ZnCo₃Ge₂ [P6/mmm, No. 191] / r²SCAN / largest atomic moment 0.92 μB / magnetisation 0.00 T / size of the spin polarisation at Fermi level 0.0 % / lead of parallel spins over the best other order -16.4 meV per magnetic atom